[r2SCAN+U] Co3Fe4AlO12 (space group #161): net magnetic moment μ = 0.00 Bohr magnetons per atom